Relaxed structures from a DFT study of these cases:
- S on Si's site with added H near the interface of SiO2 on Si(001)
- S on Si's site near the interface of SiO2 on Si(001)

They can include metastable forms and reference structures, such as a clean host or a free molecule. Learned potentials proposed many of the starting structures, and made any amorphous part.

A periodic cell (H6O86SSi165), relaxed in r2SCAN:
258
Lattice="12.1738 0 0 0 12.1738 0 -0.3008 0.1299 29.8115" pbc="T T T"
O 5.964 6.06 0.094
Si 9.349 11.244 0.108
O 3.797 1.385 0.205
Si 2.457 8.944 0.4
Si 2.246 0.92 0.534
O 10.404 10.079 0.47
Si 4.476 5.545 0.636
Si 11.724 7.671 0.631
Si 7.103 10.559 0.621
Si 5.277 1.915 0.69
Si 11.896 3.903 0.729
Si 7.451 6.607 0.667
Si 9.548 3.275 0.889
O 9.87 0.294 1.016
Si 2.307 10.978 1.672
Si 3.507 7.332 1.82
Si 6.099 0.072 1.916
Si 1.101 2.428 1.948
Si 7.189 8.579 1.923
Si 10.895 9.425 1.917
Si 8.399 4.955 2.033
Si 12.09 5.861 1.982
Si 4.809 3.728 2.066
Si 9.648 1.388 2.218
Si 4.155 11.557 3.137
Si 5.311 8.002 3.235
Si 0.5 10.412 3.158
Si 2.906 3.135 3.313
Si 1.752 6.634 3.258
Si 9.024 9.081 3.322
Si 7.787 0.68 3.428
Si 6.627 4.273 3.41
Si 10.232 5.548 3.385
Si 11.566 1.779 3.451
Si 1.106 8.543 4.539
Si 3.529 1.213 4.561
Si 5.973 6.171 4.638
Si 4.726 9.8 4.617
Si 10.855 3.674 4.697
Si 2.348 4.91 4.721
Si 8.419 10.948 4.659
Si 12.109 12.102 4.72
Si 7.182 2.467 4.789
Si 9.632 7.336 4.758
Si 1.765 0.601 6.017
Si 5.31 1.822 6.03
Si 0.504 4.301 6.047
Si 4.184 5.523 6.039
Si 11.503 7.964 6.017
Si 2.911 9.149 5.97
Si 6.562 10.366 5.997
Si 10.238 11.542 6.032
Si 9.037 3.065 6.079
Si 7.776 6.731 6.056
Si 9.645 1.21 7.38
Si 1.122 2.445 7.364
Si 4.756 3.671 7.385
Si 8.397 4.899 7.414
Si 12.079 6.129 7.391
Si 3.542 7.346 7.379
Si 7.166 8.562 7.393
Si 10.854 9.75 7.414
Si 2.337 10.956 7.383
Si 5.958 12.176 7.39
Si 7.802 0.634 8.73
Si 11.464 1.839 8.721
Si 2.935 3.074 8.74
Si 10.242 5.513 8.739
Si 8.997 9.148 8.744
Si 6.568 4.274 8.776
Si 1.733 6.72 8.753
Si 5.362 7.931 8.771
Si 0.511 10.383 8.757
Si 4.143 11.547 8.77
Si -0.093 0.049 10.108
Si 3.545 1.241 10.092
Si 7.221 2.456 10.115
Si 10.877 3.671 10.078
Si 2.32 4.881 10.117
Si 9.586 7.312 10.091
Si 1.068 8.532 10.099
Si 8.415 10.994 10.095
Si 5.947 6.103 10.163
Si 4.755 9.729 10.155
Si 5.379 1.842 11.443
Si 11.414 7.864 11.422
Si 1.725 0.677 11.479
Si 9.056 3.101 11.461
Si 0.49 4.319 11.458
Si 4.106 5.474 11.546
Si 7.805 6.669 11.508
Si 2.879 9.112 11.484
Si 6.598 10.392 11.472
Si 10.248 11.615 11.454
Si 10.833 9.73 12.726
Si 6.001 0.058 12.833
Si 9.687 1.296 12.817
Si 0.065 6.17 12.781
Si 7.229 8.556 12.787
Si 2.343 10.984 12.771
Si 1.161 2.526 12.862
Si 4.822 3.64 12.854
Si 8.472 4.867 12.925
Si 3.602 7.358 12.905
Si 0.514 10.272 14.042
Si 10.445 5.524 14.097
Si 9.025 9.197 14.128
Si 4.145 11.588 14.146
Si 7.841 0.755 14.163
Si 11.517 1.884 14.209
Si 5.441 8.012 14.199
Si 3.037 3.057 14.254
Si 6.598 4.236 14.274
S 2.414 6.928 14.86
Si 9.76 7.365 15.4
Si 8.396 11.073 15.438
Si -0.058 12.109 15.403
Si 6.023 6.171 15.501
Si 3.598 1.156 15.641
Si 10.954 3.732 15.604
Si 4.809 9.822 15.565
Si 7.178 2.412 15.75
Si 1.118 8.636 15.656
Si 2.658 4.856 15.762
Si 7.994 6.595 16.65
Si 10.318 11.43 16.71
Si 1.798 0.136 16.819
Si 6.477 10.958 16.792
Si 8.933 3.569 16.884
Si 0.685 4.36 16.93
Si 11.239 8.42 16.887
Si 2.903 9.434 16.894
Si 5.562 1.078 17.008
Si 4.458 5.558 17.13
O 8.332 5.075 17.16
O 10.777 9.938 17.219
O 2.418 10.907 17.413
O 0.406 5.829 17.58
H 10.097 0.125 17.896
H 5.03 4.394 17.874
O 7.878 7.652 17.892
O 1.212 0.832 18.171
O 1.068 3.417 18.213
O 3.131 8.455 18.202
O 6.915 10.181 18.188
O 9.28 3.1 18.42
O 11.335 7.851 18.415
Si 4.2 7.328 18.701
Si 7.079 8.697 18.823
Si 11.727 6.355 18.852
Si 1.583 2.128 19.046
O 10.402 5.464 18.998
O 5.591 8.098 19.021
Si 4.621 1.357 19.209
O 3.198 2.184 19.227
Si 9.687 4.148 19.599
O 4.357 12.03 19.813
O 5.617 2.158 20.209
O 0.453 6.338 20.173
O 3.735 6.745 20.167
O 7.902 8.824 20.203
O 8.402 4.638 20.419
O 0.798 2.006 20.456
O 10.767 3.43 20.526
H 2.159 11.011 20.577
O 6.075 5.715 20.806
O 10.605 0.885 21.14
O 8.004 1.467 21.059
H 2.432 7.962 21.125
O 8.752 11.15 21.134
Si 3.486 11.392 21.052
Si 11.55 2.209 21.201
Si 4.722 6.361 21.418
Si 6.563 2.033 21.517
Si 7.285 4.924 21.527
Si 8.155 9.704 21.538
Si 9.123 0.454 21.647
Si 0.557 6.936 21.67
O 4.226 10.096 21.679
O 1.733 8.035 21.784
O 6.755 3.517 22.134
O 11.332 7.638 22.054
O 3.362 0.351 22.205
O 5.096 7.701 22.226
O 4.008 5.247 22.339
O 6.744 9.828 22.303
O 9.214 9.033 22.535
O 5.876 1.074 22.639
O 0.792 5.661 22.638
Si 5.26 9.266 22.593
O 11.792 2.648 22.739
O 7.797 5.848 22.756
Si 4.35 1.135 23.211
O 3.913 2.685 23.17
O 9.971 4.56 23.206
Si 10.411 8.227 23.23
O 9.025 0.562 23.261
Si 3.882 4.229 23.593
Si 11.007 3.508 23.866
Si 8.963 5.646 23.862
O 9.759 7.027 24.111
Si 1.082 5.303 24.18
O 11.308 9.14 24.228
O 5.004 9.442 24.191
O 2.458 4.489 24.297
O 11.292 0.225 24.454
Si 9.848 0.935 24.593
O 4.252 0.451 24.683
O -0.09 4.331 24.747
O 5.048 4.512 24.686
O 10.109 2.519 24.769
O 1.148 6.67 25.021
O 1.699 11.992 24.954
O 4.803 7.056 25.126
O 8.379 5.108 25.26
Si 5.44 8.507 25.448
O 7.067 8.483 25.597
Si 0.222 12.154 25.598
Si 11.185 9.376 25.837
Si 3.087 12.274 25.756
O 9.056 0.437 25.886
Si 4.943 5.625 25.86
O 9.591 9.423 26.09
O -0.239 10.75 26.3
O 0.311 1.319 26.549
Si 1.122 7.375 26.474
O 2.266 8.52 26.495
O 11.867 8.133 26.639
Si 8.075 9.257 26.613
O 2.906 1.392 26.727
Si 7.742 5.071 26.739
O 3.311 11.003 26.724
O 3.672 5.258 26.765
O 6.278 5.752 26.75
O 7.452 10.742 26.806
O 4.823 8.975 26.875
O 7.443 3.549 27.178
Si 8.267 12.09 27.175
Si 3.326 9.477 27.252
Si 1.551 1.927 27.448
O 1.744 3.548 27.601
O 1.379 6.205 27.584
O 7.253 1.03 27.74
Si 2.47 5.003 27.806
O 8.73 5.866 27.752
O 8.169 8.464 28.016
Si 7.268 2.508 28.394
O 9.311 11.73 28.356
Si 8.732 7.142 28.787
O 3.016 9.377 28.84
O 1.255 1.213 28.874
H -0.174 4.272 29.132
O 5.874 2.602 29.23
H 6.02 10.474 29.186
O 8.544 2.783 29.341
O 3.148 5.145 29.272
O 10.262 7.412 29.317
O 0.661 8.449 29.807

A periodic cell (H6O86SSi165), relaxed in r2SCAN:
258
Lattice="12.1738 0 0 0 12.1738 0 -0.3008 0.1299 29.8115" pbc="T T T"
O 0.961 8.339 0.003
O 5.968 6.085 0.101
Si 9.355 11.263 0.112
O 3.803 1.406 0.21
Si 2.457 8.962 0.402
Si 2.253 0.939 0.536
O 10.41 10.099 0.478
Si 4.48 5.565 0.637
Si 11.723 7.689 0.634
Si 7.109 10.581 0.627
Si 5.283 1.939 0.693
Si 11.901 3.926 0.727
Si 7.457 6.63 0.67
Si 9.554 3.297 0.891
O 9.877 0.315 1.018
Si 2.315 10.998 1.676
Si 3.514 7.354 1.822
Si 6.107 0.097 1.92
Si 1.107 2.452 1.945
Si 7.2 8.604 1.93
Si 10.902 9.445 1.924
Si 8.409 4.98 2.035
Si 12.096 5.881 1.985
Si 4.818 3.751 2.069
Si 9.656 1.41 2.218
Si 4.164 11.58 3.14
Si 5.321 8.025 3.237
Si 0.508 10.435 3.162
Si 2.912 3.16 3.31
Si 1.759 6.657 3.258
Si 9.034 9.11 3.333
Si 7.796 0.706 3.432
Si 11.574 1.803 3.45
Si 6.638 4.3 3.41
Si 10.24 5.571 3.389
Si 1.117 8.567 4.541
Si 3.538 1.241 4.557
Si 5.987 6.196 4.641
Si 4.74 9.823 4.62
Si 10.865 3.696 4.699
Si 2.357 4.935 4.722
Si 8.433 10.981 4.67
Si 12.118 12.129 4.72
Si 7.198 2.498 4.79
Si 9.644 7.36 4.763
Si 1.772 0.633 6.012
Si 5.322 1.855 6.018
Si 0.513 4.324 6.047
Si 4.195 5.547 6.037
Si 11.515 7.992 6.019
Si 2.922 9.176 5.969
Si 6.577 10.389 6.004
Si 10.253 11.584 6.047
Si 9.052 3.091 6.088
Si 7.791 6.752 6.063
Si 5.975 0.041 7.375
Si 9.665 1.253 7.412
Si 1.137 2.475 7.369
Si 4.77 3.697 7.382
Si 8.412 4.921 7.427
Si 12.088 6.153 7.39
Si 3.558 7.372 7.375
Si 7.178 8.578 7.4
Si 10.867 9.781 7.413
Si 2.352 10.991 7.372
Si 7.809 0.658 8.735
Si 2.954 3.095 8.739
Si 1.743 6.743 8.741
Si 9.013 9.177 8.747
Si 0.521 10.435 8.745
Si 4.162 11.596 8.744
Si 11.495 1.891 8.758
Si 6.579 4.29 8.777
Si 10.261 5.541 8.755
Si 5.371 7.949 8.777
Si -0.072 0.085 10.128
Si 3.568 1.269 10.094
Si 7.23 2.475 10.122
Si 10.905 3.73 10.135
Si 2.366 4.916 10.108
Si 9.582 7.335 10.102
Si 1.106 8.58 10.059
Si 4.773 9.784 10.112
Si 8.415 11.013 10.098
Si 5.952 6.109 10.167
Si 11.419 8.009 11.38
Si 2.916 9.174 11.422
Si 10.238 11.665 11.442
Si 1.754 0.712 11.489
Si 5.398 1.852 11.459
Si 9.065 3.119 11.473
Si 0.594 4.316 11.508
Si 7.798 6.687 11.518
Si 6.596 10.394 11.469
Si 4.13 5.469 11.566
Si 12.044 6.208 12.701
Si 10.786 9.806 12.749
Si 9.685 1.321 12.832
Si 3.507 7.387 12.818
Si 7.127 8.531 12.803
Si 2.332 10.996 12.754
Si 6.005 12.22 12.834
Si 1.231 2.522 12.94
Si 4.806 3.612 12.895
Si 8.46 4.877 12.923
Si 0.466 10.405 14.042
S 1.587 6.876 14.058
Si 8.955 9.203 14.111
Si 4.169 11.481 14.122
Si 7.841 0.748 14.173
Si 11.51 1.94 14.21
Si 10.382 5.534 14.199
Si 5.327 7.909 14.232
Si 6.604 4.213 14.296
Si 3.106 2.939 14.382
Si 9.702 7.414 15.417
Si 1.04 8.615 15.43
Si 8.382 11.063 15.447
Si -0.091 12.2 15.431
Si 5.981 6.108 15.544
Si 3.628 0.994 15.628
Si 11.013 3.752 15.644
Si 4.813 9.752 15.566
Si 7.188 2.389 15.768
Si 2.757 4.66 15.854
Si 7.956 6.585 16.66
Si 10.309 11.418 16.72
Si 11.27 8.42 16.826
Si 2.862 9.255 16.759
Si 6.467 10.925 16.804
Si 1.8 12.202 16.821
Si 8.959 3.563 16.887
Si 5.559 1.04 17.015
Si 0.813 4.247 16.983
O 8.358 5.072 17.137
Si 4.499 5.379 17.207
O 10.819 9.934 17.202
O 2.229 10.677 17.268
O 0.52 5.718 17.637
H 10.059 0.081 17.923
O 7.849 7.61 17.928
H 5.31 4.416 18.023
O 3.067 8.274 18.063
O 1.343 0.669 18.246
O 6.922 10.154 18.193
O 0.891 3.248 18.289
O 11.425 7.799 18.322
O 9.297 3.103 18.425
Si 4.18 7.228 18.655
Si 11.797 6.316 18.83
Si 7.031 8.665 18.831
O 10.449 5.454 19.003
O 5.524 8.1 18.962
Si 1.573 2.025 19.086
Si 4.598 1.354 19.207
O 3.185 2.198 19.251
Si 9.729 4.141 19.605
O 4.318 12.021 19.796
O 5.611 2.137 20.204
O 0.476 6.368 20.181
O 3.733 6.728 20.162
O 7.825 8.795 20.23
O 8.445 4.641 20.428
O 0.802 1.874 20.505
O 10.797 3.39 20.523
H 2.142 10.989 20.6
O 6.098 5.733 20.797
O 7.996 1.456 21.063
H 2.455 7.954 21.149
O 8.714 11.132 21.134
Si 3.472 11.386 21.054
O 10.584 0.849 21.159
Si 11.551 2.157 21.214
Si 4.731 6.358 21.405
Si 6.557 2.032 21.511
Si 7.304 4.929 21.513
Si 8.126 9.685 21.549
Si 9.098 0.43 21.655
Si 0.573 6.945 21.68
O 4.232 10.099 21.675
O 1.769 8.02 21.822
O 6.756 3.523 22.109
O 11.355 7.663 22.061
O 3.361 0.35 22.204
O 5.087 7.699 22.221
O 4.033 5.238 22.333
O 6.738 9.819 22.353
O 9.211 9.018 22.522
O 5.872 1.085 22.645
O 0.777 5.658 22.643
Si 5.245 9.261 22.602
O 11.787 2.618 22.748
O 7.808 5.842 22.756
Si 4.344 1.137 23.21
O 3.901 2.685 23.176
O 9.986 4.56 23.206
Si 10.415 8.233 23.228
O 9.004 0.537 23.271
Si 3.888 4.232 23.591
Si 11.009 3.495 23.864
Si 8.976 5.646 23.858
O 9.771 7.027 24.108
Si 1.078 5.299 24.181
O 11.295 9.156 24.234
O 4.97 9.435 24.198
O 2.469 4.511 24.298
O 11.277 0.224 24.466
Si 9.831 0.932 24.594
O 4.244 0.452 24.682
O -0.08 4.308 24.747
O 5.053 4.505 24.691
O 10.092 2.517 24.763
O 1.126 6.666 25.028
O 1.687 11.999 24.957
O 4.801 7.051 25.133
O 8.393 5.116 25.262
Si 5.427 8.507 25.452
O 7.054 8.497 25.599
Si 0.211 12.16 25.605
Si 11.176 9.384 25.842
Si 3.079 12.279 25.754
O 9.04 0.448 25.894
Si 4.948 5.62 25.863
O 9.581 9.434 26.096
O -0.246 10.755 26.311
Si 1.111 7.378 26.475
O 2.254 8.525 26.495
O 0.305 1.325 26.557
O 11.857 8.138 26.644
Si 8.064 9.268 26.615
O 2.902 1.398 26.726
Si 7.752 5.077 26.737
O 3.303 11.008 26.723
O 3.679 5.255 26.775
O 6.285 5.752 26.751
O 7.442 10.751 26.82
O 4.811 8.974 26.881
O 7.456 3.553 27.175
Si 3.315 9.482 27.249
Si 8.26 12.098 27.184
Si 1.549 1.934 27.448
O 1.745 3.555 27.61
O 1.381 6.212 27.589
O 7.251 1.037 27.761
Si 2.472 5.011 27.811
O 8.733 5.874 27.758
O 8.161 8.471 28.017
Si 7.272 2.522 28.398
O 9.312 11.741 28.36
Si 8.733 7.154 28.786
O 3.009 9.39 28.839
O 1.26 1.221 28.878
H -0.171 4.3 29.131
O 5.878 2.629 29.234
H 6.021 10.496 29.196
O 8.547 2.802 29.348
O 3.149 5.16 29.279
O 10.26 7.431 29.323

A periodic cell (H6O86SSi165), relaxed in r2SCAN:
258
Lattice="12.1738 0 0 0 12.1738 0 -0.3008 0.1299 29.8115" pbc="T T T"
O 0.973 8.338 0.012
O 5.974 6.09 0.105
Si 9.357 11.264 0.111
O 3.817 1.399 0.222
Si 2.468 8.956 0.419
Si 2.267 0.931 0.55
O 10.404 10.094 0.483
Si 4.49 5.566 0.649
Si 11.733 7.692 0.645
Si 7.11 10.583 0.625
Si 5.302 1.927 0.697
Si 11.905 3.922 0.735
Si 7.465 6.634 0.669
Si 9.559 3.293 0.898
O 9.87 0.311 1.027
Si 2.316 10.992 1.693
Si 3.514 7.346 1.839
Si 6.107 0.088 1.934
Si 1.109 2.443 1.949
Si 7.197 8.606 1.934
Si 10.898 9.446 1.931
Si 8.409 4.98 2.033
Si 12.095 5.88 1.993
Si 4.825 3.744 2.069
Si 9.65 1.406 2.228
Si 5.319 8.024 3.25
Si 0.496 10.438 3.172
Si 4.161 11.574 3.158
Si 2.91 3.156 3.311
Si 1.752 6.655 3.271
Si 9.027 9.113 3.341
Si 7.79 0.706 3.446
Si 6.638 4.305 3.413
Si 10.235 5.571 3.393
Si 11.57 1.799 3.453
Si 1.097 8.566 4.548
Si 3.52 1.238 4.566
Si 4.728 9.815 4.639
Si 10.855 3.69 4.698
Si 2.343 4.926 4.727
Si 5.973 6.19 4.653
Si 8.418 10.979 4.687
Si 12.096 12.129 4.735
Si 7.185 2.505 4.794
Si 9.627 7.357 4.769
Si 1.747 0.635 6.026
Si 5.303 1.865 6.016
Si 4.172 5.544 6.046
Si 11.493 7.991 6.03
Si 2.895 9.176 5.978
Si 6.564 10.383 6.024
Si 9.044 3.087 6.089
Si 0.493 4.323 6.054
Si 7.778 6.746 6.074
Si 10.23 11.587 6.072
Si 5.948 0.053 7.366
Si 9.629 1.259 7.438
Si 1.101 2.477 7.386
Si 4.73 3.69 7.394
Si 8.399 4.906 7.428
Si 12.063 6.15 7.4
Si 3.516 7.367 7.378
Si 7.159 8.564 7.421
Si 10.844 9.777 7.43
Si 2.322 10.991 7.383
Si 4.138 11.619 8.732
Si 7.759 0.657 8.753
Si 11.46 1.896 8.786
Si 2.901 3.106 8.766
Si 6.558 4.28 8.758
Si 10.237 5.537 8.77
Si 1.705 6.738 8.761
Si 5.325 7.95 8.768
Si 9 9.16 8.775
Si 0.494 10.424 8.767
Si 12.06 0.079 10.145
Si 3.498 1.266 10.107
Si 7.141 2.469 10.14
Si 5.889 6.082 10.121
Si 9.575 7.315 10.146
Si 1.102 8.579 10.089
Si 4.734 9.809 10.079
Si 8.375 11.004 10.105
Si 10.858 3.734 10.172
Si 2.325 4.926 10.152
Si 11.431 7.996 11.439
Si 2.946 9.135 11.413
Si 1.701 0.682 11.53
Si 5.282 1.878 11.501
Si 8.979 3.116 11.471
Si 7.7 6.706 11.471
Si 6.546 10.39 11.454
Si 10.195 11.654 11.45
Si 0.548 4.316 11.572
Si 4.096 5.543 11.569
Si 9.603 1.311 12.823
Si 11.881 6.147 12.81
Si 3.367 7.362 12.833
Si 7.08 8.536 12.805
Si 10.745 9.796 12.769
Si 2.281 10.931 12.757
Si 5.917 12.21 12.812
Si 4.635 3.653 12.942
Si 8.217 4.865 12.859
Si 1.138 2.487 12.994
Si 7.744 0.742 14.131
Si 10.058 5.545 14.11
Si 5.23 7.902 14.11
Si 8.9 9.202 14.097
Si 0.417 10.342 14.074
Si 4.108 11.436 14.121
Si 11.409 1.902 14.234
Si 6.437 4.198 14.31
Si 2.968 2.901 14.503
S 1.025 6.58 14.631
Si 8.281 11.062 15.392
Si 10.75 3.797 15.512
Si 5.786 6.119 15.508
Si 9.534 7.412 15.457
Si 11.993 12.148 15.474
Si 3.573 0.918 15.644
Si 0.813 8.591 15.622
Si 4.707 9.672 15.55
Si 7.08 2.358 15.735
Si 0.449 5.084 16.213
Si 2.478 4.087 16.554
Si 7.759 6.567 16.667
Si 10.141 11.462 16.73
Si 2.752 9.217 16.802
Si 6.382 10.853 16.754
Si 1.734 12.175 16.833
Si 8.791 3.56 16.866
Si 5.524 0.958 17.005
Si 11.023 8.492 16.968
O 8.166 5.049 17.131
Si 4.351 5.428 17.249
O 10.509 9.983 17.343
O 2.144 10.654 17.304
O 0.355 5.909 17.604
H 9.881 0.22 17.86
O 1.894 3.223 17.868
H 5.192 4.425 17.976
O 7.712 7.541 17.974
O 2.984 8.28 18.138
O 6.89 10.125 18.148
O 1.351 0.707 18.252
O 9.162 3.083 18.388
O 11.164 7.871 18.473
Si 4.111 7.264 18.745
Si 11.615 6.372 18.849
Si 6.968 8.669 18.85
O 10.323 5.428 18.896
Si 1.84 2.052 18.993
O 5.446 8.149 19.034
Si 4.794 1.169 19.276
O 3.361 1.915 19.514
Si 9.611 4.135 19.545
O 4.604 11.834 19.889
O 5.846 2.006 20.175
O 0.815 2.231 20.24
O 0.333 6.304 20.171
O 7.81 8.829 20.217
O 3.684 6.765 20.257
O 8.365 4.667 20.39
O 10.689 3.414 20.459
H 2.254 11.082 20.545
O 6.053 5.728 20.793
O 10.737 0.867 21.095
Si 11.601 2.261 21.081
H 2.403 7.979 21.14
O 8.77 11.166 21.062
Si 3.587 11.339 21.084
O 8.185 1.543 21.168
Si 7.266 4.941 21.513
Si 4.724 6.367 21.46
Si 8.135 9.741 21.517
Si 9.257 0.424 21.63
Si 6.692 2.015 21.551
Si 0.512 6.948 21.644
O 1.618 8.118 21.681
O 4.167 9.991 21.759
O 6.75 3.529 22.116
O 11.278 7.602 22.067
O 3.507 0.315 22.224
O 5.162 7.676 22.287
O 6.732 9.893 22.305
O 4.042 5.234 22.378
O 9.2 9.07 22.511
O 11.857 2.728 22.613
O 0.868 5.703 22.616
Si 5.287 9.249 22.642
O 5.997 1.08 22.689
O 7.785 5.851 22.749
O 9.172 0.401 23.246
Si 4.462 1.12 23.242
O 3.986 2.659 23.193
O 9.992 4.608 23.168
Si 10.375 8.245 23.226
Si 3.921 4.202 23.617
Si 11.044 3.533 23.767
Si 8.96 5.659 23.849
O 9.706 7.064 24.118
Si 1.128 5.304 24.154
O 11.3 9.15 24.208
O 5.055 9.441 24.24
O 2.481 4.451 24.293
O 11.422 0.249 24.434
Si 9.953 0.904 24.558
O 10.148 2.504 24.63
O 4.35 0.45 24.721
O -0.069 4.34 24.682
O 5.077 4.498 24.718
O 1.215 6.657 25.019
O 1.8 11.979 24.976
O 4.835 7.054 25.142
O 8.396 5.1 25.25
Si 5.485 8.495 25.488
O 7.112 8.477 25.629
Si 0.316 12.148 25.598
Si 11.226 9.377 25.821
Si 3.179 12.272 25.788
O 9.177 0.452 25.883
Si 4.971 5.625 25.878
O 9.639 9.427 26.113
O -0.18 10.744 26.277
Si 1.169 7.372 26.466
O 2.312 8.52 26.507
O 0.386 1.31 26.551
O -0.261 8.129 26.607
Si 8.119 9.279 26.624
Si 7.774 5.095 26.737
O 2.979 1.389 26.758
O 3.699 5.261 26.781
O 6.306 5.768 26.764
O 7.511 10.776 26.769
O 3.391 10.998 26.757
O 4.867 8.948 26.921
O 7.479 3.58 27.193
Si 8.337 12.116 27.15
Si 3.371 9.469 27.279
Si 1.611 1.922 27.462
O 1.785 3.545 27.615
O 1.403 6.205 27.586
O 7.314 1.059 27.693
O 8.759 5.915 27.735
Si 2.495 5.008 27.818
O 8.195 8.515 28.045
Si 7.302 2.518 28.389
O 9.342 11.748 28.363
Si 8.75 7.175 28.791
O 1.29 1.209 28.883
O 3.035 9.379 28.862
H -0.167 4.295 29.138
O 5.905 2.583 29.226
H 6.021 10.502 29.193
O 8.569 2.79 29.349
O 3.164 5.162 29.286
O 10.278 7.435 29.327
